Computed values

[r2SCAN] monoclinic hafnium oxide (P2_1/c, no. 14), Ti_Hf-Mg_Hf pair, charge -2 (remark: such values missed their lab check, which had only other elements): initial-state Hf 4f binding-energy shift from the perfect crystal (one atom 2.7 Å from the defect's centre) = -0.45 eV
[r2SCAN] hafnon (hafnium silicate), Ti_Hf-B_Si pair, charge -1 (remark: such values missed their lab check, which had only other elements): initial-state Hf 4f binding-energy shift from the perfect crystal (one atom 4.2 Å from the defect's centre) = -0.41 eV, initial-state Hf 4f binding-energy shift from the perfect crystal (mean over 2 atoms 4.6 Å from the defect's centre) = -0.37 eV